Calculated properties

Compound & Case & Method & Remark & Share of the conduction band minimum on layer 2 from the bottom [%] & Share of the conduction band minimum on layer 3 from the bottom [%] \\
\hline
AbA-BcB-CaC-stacked MoSe2/WSe2/MoSe2 heterotrilayer (bottom layer first) & sites lettered from the bottom, anions in capitals, strained to a common lattice & rev-vdW-DF2 with spin-orbit coupling & not checked against measurements & 34 & 17 \\
stack of MoS2, WS2 and WS2 (bottom to top) in AbA BcB CaC stacking & sites lettered from the bottom, anions in capitals, strained to a common lattice & HSE06 on r2SCAN+rVV10 geometries & not checked against measurements & 0.00 & 0.00 \\
a stack of α-In2Se3-type In2S3 (fourfold side down), α-In2Se3-type In2S3 (fourfold side down) and α-In2Se3-type In2S3 (fourfold side up) (bottom to top) in AbBcA BaAcB AcBbA stacking & sites lettered from the bottom, anions in capitals & rev-vdW-DF2 with spin-orbit coupling & not checked against measurements; rough, as the gap is nearly or fully closed & 10 & 2 \\